Formula; Space group; Case; Functional; Remark; Result
PtNi2Cu3; Cm; (010) surface, 6.5 Å film; r2SCAN; doubtful; WF 4.54 eV
Sc3ZnN2; P63/mmc; In at the Zn position (In_Zn), 1 in every 8 substituted; PET-OMat-S (machine-learned potential); -; substitution energy -0.66 eV
(110)-oriented SrCuMnSe3 surface; Cmcm; 11.2 Å thick film; HSE06; -; computed band gap Eg 0.00 eV
Ir2Sb2SeS; P21; -; HSE06; -; "mean nearest-neighbour (NN) distance of selenium for a coordination number of 4 2.536 Å; mean nearest-neighbour (NN) distance of sulfur for a coordination number of 4 2.491 Å"